Calculated properties

We ran PBE+D3 on Ba3SrSi8 (#155) (remark: doubtful: it includes the strain energy of another functional's geometry) and found that its energy of mixing from BaSi2 and SrSi2 in the P4332 structure is 0.944 meV/atom.
We ran PBE+D3 on BaSr3Si8 (#155) (remark: doubtful: it includes the strain energy of another functional's geometry) and found that its energy of mixing from BaSi2 and SrSi2 in the P4332 structure is 2.11 meV/atom.